First-principles data

Within r2SCAN meta-GGA, MnCo₂InN (space group P4/mmm, no. 123) (+1.6% uniaxial strain along [001], other dimensions held) is found to have an electronic DOS in a window of about ±0.2 eV centered on the Fermi energy of 0.466 states/eV per atom, an electron spin polarization in an energy window around E_F of -53.00 % and a maximum local spin moment of 3.382 Bohr magnetons.

Within DFT (PBEsol), Ag₃Al₅ (space group Cm, no. 8) (+1% biaxial strain in the (001) plane) is found to have an electronic DOS in a window of about ±0.2 eV centered on the Fermi energy of 0.271 states/eV per atom, an E(ε) − E(0) of 1.648 meV/atom and an average in-plane stress (tensile positive) of 1.567 GPa.

Li2CaZrAs4 (space group P4mm) (-0.75% biaxial strain in the (110) plane) was studied in r2SCAN meta-GGA, where its electronic DOS in a window of about ±0.2 eV centered on the Fermi energy equals 0.313 states/eV per atom, its E(ε) − E(0) equals 1.084 meV/atom and its average in-plane stress (tensile positive) equals -0.968 GPa.

Within r2SCAN meta-GGA, Sc₅InTe₄ (space group I4/m, no. 87) (at 0.5 GPa) is found to have an electronic DOS in a window of about ±0.2 eV centered on the Fermi energy of 0.484 states/eV per atom.

PdAgGa2 (space group P4/mmm) was studied in DFT (PBEsol), where its electronic DOS in a window of about ±0.2 eV centered on the Fermi energy equals 0.295 states/eV per atom.

NbWS4 (space group R3m) was studied in rev-vdW-DF2, where its electronic DOS in a window of about ±0.2 eV centered on the Fermi energy equals 0.446 states/eV per atom.

PbTe (space group Pm3̄m, no. 221) was studied in DFT (PBEsol), where its electronic DOS in a window of about ±0.2 eV centered on the Fermi energy equals 0.633 states/eV per atom and its average electron speed at the Fermi level equals 6.735 10⁵ m/s.

MgLa₃N (space group Pmmm, no. 47) (-3% biaxial strain in the (010) plane, other dimensions held) was studied in v2-sregTM, where its electronic DOS in a window of about ±0.2 eV centered on the Fermi energy equals 1.018 states/eV per atom.

Within MVS, Ru₃PtAl₄ (space group R3̄m, no. 166) (+1.5% biaxial strain in the (0001) plane, other dimensions held) (remark: doubtful: the average over energy may be far from the value at the Fermi level itself, and can even change the other way) is found to have an electronic DOS in a window of about ±0.2 eV centered on the Fermi energy of 0.329 states/eV per atom.

PtAu₄Cu₃ (space group Pmmm, no. 47) (on the lattice of NiAu4Cu3) was studied in HISS (remark: doubtful: it relaxed to a cell whose proportions differ from the given one's by over 8%), where its electronic DOS in a window of about ±0.2 eV centered on the Fermi energy equals 0.209 states/eV per atom.

Sc₅Al (space group P6̄2m, no. 189) was studied in r2SCAN meta-GGA, where its electronic DOS in a window of about ±0.2 eV centered on the Fermi energy equals 1.560 states/eV per atom.

Within TM, inverse Heusler Ti2FeGa (space group F-43m) (+2.4% uniaxial strain along [111], other dimensions held) is found to have an electronic DOS in a window of about ±0.2 eV centered on the Fermi energy of 1.697 states/eV per atom, an average electron speed at the Fermi level of 1.420 10⁵ m/s, an E(ε) − E(0) of 4.869 meV/atom and a tension-positive uniaxial stress of 4.662 GPa.

NbSnS₄ (space group P2/m, no. 10) was studied in optB88-vdW, where its electronic DOS in a window of about ±0.2 eV centered on the Fermi energy equals 0.453 states/eV per atom.

epsilon-Ti2N (space group P42/mnm) (+2.4% biaxial strain in the (100) plane, other dimensions held) was studied in DFT (PBEsol), where its electronic DOS in a window of about ±0.2 eV centered on the Fermi energy equals 0.509 states/eV per atom, its E(ε) − E(0) equals 20.86 meV/atom and its average in-plane stress (tensile positive) equals 11.09 GPa.

U2CoPtPb (space group Pmc21) was studied in r2SCAN meta-GGA (remark: doubtful), where its electronic DOS in a window of about ±0.2 eV centered on the Fermi energy equals 1.286 states/eV per atom, its electron spin polarization in an energy window around E_F equals 60.19 % and its maximum local spin moment equals 2.271 Bohr magnetons.

Within DFT-LDA, Hf₂MnCo₃ (space group R3̄m, no. 166) (-1.5% biaxial strain in the (0001) plane) is found to have an electronic DOS in a window of about ±0.2 eV centered on the Fermi energy of 1.099 states/eV per atom, an electron spin polarization in an energy window around E_F of 4.63 % and a maximum local spin moment of 1.223 Bohr magnetons.